{"compound": "Hf4FePt", "space_group": "P4/mcc", "method": "HSE", "remark": "doubtful: it includes the strain energy of another functional's geometry", "enthalpy of formation [eV/atom]": -0.28}
{"compound": "LaCo2Zn5(010)", "space_group": "Immm", "system": "thickness t = 10.8 Å", "method": "r²SCAN", "theoretical energy band gap [eV]": 0.00}
{"compound": "Hg3Zn3S4Se2", "space_group": "Cm", "system": "neutral Hg_Se (next to 1 Hg and 3 Zn), 36-atom simulation cell", "method": "r²SCAN", "theoretical largest energy gap near the Fermi level [eV]": 0.386, "theoretical occupied-unoccupied gap [eV]": 0.386}
{"compound": "Pd7InBi2Te2", "space_group": "I4/mmm", "system": "neutral V_Pd (10-fold site), 24-atom simulation cell", "method": "DFT-LDA", "density of electronic states g(E) within roughly 0.4 eV on either side of the Fermi level [states/eV per atom]": 0.445}
{"compound": "RhPSe", "space_group": "P2_13", "method": "HSE", "theoretical energy band gap [eV]": 1.92}
{"compound": "stannite Cu2HgGeTe4", "space_group": "I-42m", "method": "DFT-LDA", "remark": "doubtful: it includes the strain energy of another functional's geometry", "enthalpy of formation [eV/atom]": -0.07}
{"compound": "YZr5N6", "space_group": "C2/m", "method": "r²SCAN", "volume per atom [A^3/atom]": 12.4}
{"compound": "cadmium bromide", "space_group": "R-3m", "system": "ultrathin sheet, thickness of 4 layers", "method": "HSE12s", "valence band maximum below the vacuum level [eV]": 8.21}